Task: estimate the HSE06 result for monoclinic VO2 in No. 12.
Answer: magnetic moment 0.3 μB/atom

Task: estimate the WC result for B2 NiMn in Pm-3m.
Answer: magnetic moment 2.2 μB/atom

Task: estimate the r2SCAN result for FeMnPtPd2Ni3 in Pm (at 6 GPa).
Answer: magnetic moment 1.2 μB/atom

Q: What does MS0 give for tetragonal Ni3Pt4Cu in No. 123?
A: The magnetic moment is 0.6 μB/atom.

Q: What does r2SCAN give for Mn3Sn in P63/mmc (+1.2% shear strain between [0001] and [1-100])?
A: The magnetic moment is 2.8 μB/atom.

Task: estimate the r2SCAN result for HfCrRuAl in F-43m (+2.4% biaxial strain in the (111) plane).
Answer: magnetic moment 0.8 μB/atom

Q: What does MS-PBEl give for tetragonal FeTa2Ga2 in No. 127?
A: The magnetic moment is 0.4 μB/atom.

Q: What does PBEsol give for monoclinic InCrO2 in No. 12 (+1.5% isotropic strain within the (010) plane)?
A: The magnetic moment is 0.0 μB/atom.

Q: What does PBEsol give for monoclinic Mg2CrTaN4 in No. 10 (-0.75% uniaxial strain parallel to [100])?
A: The magnetic moment is 0.0 μB/atom.

Task: estimate the PBEsol result for tetragonal Fe6Co2MnNi in No. 99 (P4mm-type order, 14% pairs of dissimilar atoms).
Answer: magnetic moment 2.0 μB/atom

Task: estimate the PBEsol result for tetragonal Y2CoNi4Si3 in No. 115 (+2% uniaxial strain parallel to [100]).
Answer: magnetic moment 0.2 μB/atom

Q: What does DSH give for hexagonal CsGdTe2 in No. 194?
A: The magnetic moment is 1.8 μB/atom.

Q: What does r2SCAN give for cubic ordered Ta0.75Nb0.25FeCoGa in No. 215 (+3% isotropic strain within the (111) plane)?
A: The magnetic moment is 0.3 μB/atom.

Q: What does LDA (VWN) give for tetragonal Ti3Co4 in No. 139?
A: The magnetic moment is 0.7 μB/atom.

Q: What does r2SCAN give for tetragonal Sc5Co4Ga in No. 123?
A: The magnetic moment is 0.2 μB/atom.

Q: What does PBEsol give for cubic Mn2Co21B6 in No. 225 (pressure: 1.5 GPa)?
A: The magnetic moment is 0.8 μB/atom.

Task: estimate the r2SCAN result for orthorhombic MnPd3Cu4 in No. 71.
Answer: magnetic moment 0.6 μB/atom

Task: estimate the r²SCAN+rVV10 result for rhombohedral Fe6IrGa in No. 166.
Answer: magnetic moment 2.2 μB/atom

Q: What does PBEsol give for trigonal Gd2Pd6In in No. 164 (-0.75% uniaxial strain parallel to [0001])?
A: The magnetic moment is 1.6 μB/atom.

Q: What does LDA give for cubic MnTl12 in No. 204?
A: The magnetic moment is 0.3 μB/atom.

Q: What does AM05 give for cubic VHg in No. 221 (remark: not the ground state)?
A: The magnetic moment is 0.5 μB/atom.

Q: What does mBEEF give for trigonal VMo2TaSe8 in No. 156 (+0.75% uniaxial strain parallel to [11-20])?
A: The magnetic moment is 0.1 μB/atom.

Task: estimate the HSE06 result for orthorhombic ordered MnS0.5Te0.5 in No. 26.
Answer: magnetic moment 2.5 μB/atom

Q: What does PBEsol give for CaFeO2 in P4/mmm (at 4 GPa)?
A: The magnetic moment is 0.7 μB/atom.